Simulation summary

Bi2 Cd1 Ge1 O6 [Pbcn], 300 K; r²SCAN; lattice thermal conductivity along the a axis within a single 100 nm grain 0.90 W/(m·K); κ<sub>L</sub> ∥ b (within one 100 nm grain) 0.65 W/(m·K); c-axis κ<sub>ph</sub> within one 100 nm crystallite 1.3 W/(m·K)
Ba4OCl6 [P63mc], at 300 K; r2SCAN+rVV10; lattice thermal conductivity along the a axis within a single 100 nm grain 0.76 W/(m·K); κ<sub>L</sub> ∥ b (within one 100 nm grain) 0.76 W/(m·K); c-axis κ<sub>ph</sub> within one 100 nm crystallite 0.73 W/(m·K)